Calculated properties

1. PbTiO₂ (lead titanium oxide) [P2/c]: r2SCAN+U+rVV10 average volume per atom 15.5 Å3/atom
2. MnAlO2 [R-3m]: r2SCAN meta-GGA (remark: the magnetic order is undecided) net spin moment 0.00 μB/atom
3. ZrOS [P6̄2m]: r2SCAN meta-GGA incompressibility 179 GPa
4. In₃Ti₂N₅ (indium titanium nitride) [P3]: r2SCAN meta-GGA heat of formation -0.78 eV per atom
5. intermetallic Cr₂NiIn [R3̄m]: r2SCAN meta-GGA heat of formation -0.05 eV per atom
6. VPd5 [I41/amd], u: 4.2, double counting: fixed, bands: pbesol, kelvin: 600: PBEsol+DMFT at 600 K with U = 4.2 eV and a fixed double counting, paramagnetic charge gap of the paramagnetic DMFT solution 0.0 eV, DMFT mass enhancement 1/Z 1.59, Sommerfeld coefficient γ per formula unit from DMFT 27.2 mJ/(mol K²), largest long-time local moment (z component, paramagnetic DMFT) 1.02 Bohr magnetons, maximum DMFT instantaneous local moment √⟨m_z²⟩ 2.13 Bohr magnetons
7. NiScSe (nickel scandium selenide) [P4/nmm]: r2SCAN+rVV10 average volume per atom 17.5 Å3/atom
8. BaMgVF₆ (barium magnesium vanadium fluoride) [C2]: r2SCAN+U calculated E_gap 2.66 eV